{"formula": "a-InGaZnO₄ (6.9 OH/nm²)", "case": "tetrakis(dimethylamido)hafnium adsorbed on a full inhibitor layer of aniline (bound by aniline + OH* → C6H6N* + H2O; 4.3 per nm²), less one molecule per cell,, 1.16 nm² periodic slab model", "xc": "HSE06-D3(BJ)//r²SCAN+rVV10", "remark": "not checked against measurements; one patch of a glass that a learned potential made; the slab has a lower form", "molecular adsorption energy (negative if bound) [eV]": -0.97}
{"formula": "H/Ge(100)-(2×1) at one H per dimer atom", "case": "reaction Ge-H* + BuSH → Ge-SBu* + H2 (BuSH = butanethiol), 1.28 nm² periodic slab model", "xc": "r²SCAN+rVV10", "length of the new S-Ge bond in the product [Å]": 2.22}
{"formula": "antipolar Pbca phase of Hf₀.₅Zr₀.₅O₂ with 6.25% cation-site La and 3.12% anion-site F substitution", "case": "σ = 0, single SQS configuration, Hf₁₅Zr₁₅La₂O₆₂F₂", "xc": "LDA", "remark": "not checked against measurements", "shortest edge of the pseudocubic cell [Å]": 5.016, "middle edge of the pseudocubic cell [Å]": 5.066, "longest edge of the pseudocubic cell [Å]": 5.215}
{"formula": "aqueous cleavage of the Si-O bond of SiH(SiH3)2-OH (a cluster model of silicon) by HF with H3O⁺", "case": "reactants plus 3 explicit H2O, preformed etchant complex conc. 1 M, associative mechanism", "xc": "ωB97M-V/SMD//B3LYP-D4", "remark": "this method missed its lab check", "Gibbs energy of the reactant complex relative to the separated reactants (25 °C) [kJ/mol]": 26.7, "Gibbs energy of the first transition state relative to the separated reactants (Si-F forms and 3 H transfers, 25 °C) [kJ/mol]": 43.1, "Gibbs energy of the intermediate relative to the separated reactants (adduct, 25 °C) [kJ/mol]": 17.5, "Gibbs energy of the product complex relative to the separated reactants (25 °C) [kJ/mol]": 1.1}
{"formula": "bcc molybdenum (110) junction containing 7.1 sulfur atoms per square nanometre at the interface", "case": "stacking from bottom to top, close-packed rows parallel", "xc": "r2SCAN", "remark": "an idealized interface", "mean Bader charge of the interlayer's S atoms [e]": -1.02, "shortest S-Mo distance [Å]": 2.37}
{"formula": "TaCl5 adsorbed on hydroxylated bixbyite Y2O3(111), with 3.1 bridging OH per nm²", "case": "coverage 0.52 per nm², reacted: split into TaCl4 (on O and Y) and Cl (on Y), 1 Ta-Cl bond opened", "xc": "rev-vdW-DF2//r²SCAN+rVV10", "remark": "not checked against measurements; other products may be lower", "reactive adsorption energy from the gas (negative if exothermic) [eV]": -4.11}
{"formula": "gas-phase reaction GaMe2(OtBu) → GaMe2 + OtBu", "xc": "r²SCAN-D4//PBE0-D3(BJ)", "remark": "not checked against measurements", "bond dissociation enthalpy at 298 K [kJ/mol]": 380.4}
{"formula": "3C-carborundum", "sg": "F4̄3m", "case": "boron incorporated on the silicon sublattice complexed with nitrogen incorporated on the carbon sublattice, lowest-energy structure taken separately for each charge", "xc": "DD-r²SCAN", "remark": "not checked against measurements", "relaxation volume (charge 0) [Å³]": -7.0, "slope of the formation energy with tensile biaxial strain in the (001) plane (charge 0) [meV/%]": 138, "slope of the formation energy with tensile strain under uniaxial stress along [110] (charge 0, minimum over orientations) [meV/%]": 25, "slope of the formation energy with tensile strain under uniaxial stress along [110] (charge 0, maximum over orientations) [meV/%]": 121}
{"formula": "B1 magnesia", "case": "lithium incorporated on the magnesium sublattice, q = -1, without phonon-carrier scattering", "xc": "HSE06 (partly with r²SCAN force constants) + T-matrix and Boltzmann transport", "remark": "the same calculation in r2SCAN missed its lab check on dopants that give free carriers; the defect's scattering is probably a little low", "lattice thermal conductivity at 300 K (1e17 defects/cm³) [W/(m K)]": 54.9, "lattice thermal conductivity at 300 K (1e18 defects/cm³) [W/(m K)]": 54.8, "lattice thermal conductivity at 300 K (1e19 defects/cm³) [W/(m K)]": 54.3, "lattice thermal conductivity at 300 K (1e20 defects/cm³) [W/(m K)]": 50.2, "lattice thermal conductivity at 300 K (1e21 defects/cm³) [W/(m K)]": 34.8}
{"formula": "TiN(001)/amorphous SiO₂/TiN(001) with an excess of 1.7 O atoms nm⁻²", "case": "Si atom (bonded to 4 O at 1.61 to 1.65 Å; 3.6 Å into the amorphous SiO2 from the electrode's outer plane) in a stack", "xc": "PBEsol ΔSCF on r²SCAN geometries", "remark": "atoms' shifts narrowly missed their lab check; one small model of the interface; the oxide's binding energies are probably too high", "core-level Si 2p binding energy (from the Fermi level, calibrated to one measured line) [eV]": 102.94}
{"formula": "step in which adsorbed CH₃C(CH)(CH₃)NH₂ and adsorbed O react to give adsorbed CH₃C(C)(CH₃)NH₂ and adsorbed OH on Ru(0001)", "xc": "harmonic transition-state theory on r²SCAN+rVV10//rev-vdW-DF2", "remark": "the same calculation in rev-vdW-DF2 missed its lab check on barriers", "log10 of the forward rate constant in s⁻¹ (200 °C, per site at unit coverages)": -1.5, "log10 of the forward rate constant in s⁻¹ (300 °C, per site at unit coverages)": 1.1, "log10 of the forward rate constant in s⁻¹ (400 °C, per site at unit coverages)": 2.9, "log10 of the backward rate constant in s⁻¹ (300 °C, per site at unit coverages)": 2.4}
{"formula": "elemental silicon-I", "case": "substitutional platinum impurity complexed with a substitutional tin impurity, μ_tot(q = 0) = 0 μB, μ_tot(q = -1) = 1 μB", "xc": "HSE06", "remark": "the spin is unsure; from an extrapolated curve; such barriers missed their lab check, and real ones can be far lower", "classical capture barrier from the configuration-coordinate curves (electron capture at charge 0) [eV]": 0.00}
{"formula": "ZrO₂ (polar orthorhombic Pca2₁) doped with In on 6.25% of the cation sublattice and charge-balanced by vacancies on 1.56% of O sites", "case": "coherently strained (111) film, 0% biaxial, disorder represented by one Zr₃₀In₂O₆₃ quasirandom cell, single ferroelectric domain, 1-axis long, 3-axis parallel to the fluorite-referenced polarization", "xc": "r2SCAN", "remark": "not checked against measurements", "elastic constant C44 [GPa]": 80, "elastic constant C55 [GPa]": 74, "elastic constant C66 [GPa]": 106}
{"formula": "the gas-phase dissociative ionization e⁻ + FeCp(SiH3)(CO)2 → FeCp(CO)2 + SiH3⁺ + 2 e⁻", "xc": "PBE0-D3(BJ)//ωB97X-D3(BJ)", "remark": "not checked against measurements; the double hybrid and the other functionals disagree", "thermochemical threshold energy at 0 K [eV]": 10.63}
{"formula": "gas-phase reaction Ni(dmap)2 → Ni(dmap)(CH3) + CH3N(CH3)CH2CHO", "case": "dmap: 1-dimethylamino-2-propoxide", "xc": "ωB97M-V//PBE0-D3(BJ)", "remark": "not checked against measurements; unsure, as CCSD(T) disagrees; a ground state's spin is unsure", "reaction enthalpy at 298 K [kJ/mol]": 236.2}
{"formula": "near-interfacial V_O in model 2 of an amorphous SiO₂/InGaZnO₄ bilayer, both layers amorphous", "case": "2.3 Å into the amorphous InGaZnO4 from interface 1, total charge +1, reaction: H in the O vacancy → the vacancy + H on a nearby anion", "xc": "HISS", "remark": "one path at one site in one model; may include a change elsewhere in the stack; not checked against measurements", "forward barrier [eV]": 1.72}